First-principles data

bare molybdenum(110), reaction [C2H5O]* + Hf(NMe2)4 → NMe2* + [C2H5O]Hf(NMe2)3 (Hf(NMe2)4 = tetrakis(dimethylamido)hafnium) at a full inhibitor layer of ethanol (bound by EtOH → C2H5O* + ½ H2; 5.9 per nm²), less one molecule per cell,, 1.54 nm² cell / r²SCAN+rVV10 (remark: the reference layer relaxed to a lower form) / atoms-in-molecules (AIM) charge of the reacting Mo atom at the transition state: 0.40 e / atoms-in-molecules (AIM) charge of the reacting O atom at the transition state: -1.23 e / atoms-in-molecules (AIM) charge of the reacting Hf atom at the transition state: 2.47 e / atoms-in-molecules (AIM) charge of the reacting N atom at the transition state: -1.19 e